First-principles data

DFT-HSE06 predicts that an O vacancy with added 2 H near the interface of amorphous Al2O3 on β-Ga2O3(-201) (d_int = 1.1 Å (in a-Al2O3, from interface #1)) (remark: one site in one model; a lower structure may be missing; the passivant doesn't stay bonded at the defect; a nearby site is lower; a lower state of another sort isn't counted; includes a wider rearrangement of the stack; its depth differs with its charge; not checked against measurements) has a binding energy (positive if bound) relative to 2 separate atoms of interstitial H 5.3 Å into the amorphous Al2O3 (Fermi level at the VBM of β-Ga2O3) of -3.60 eV.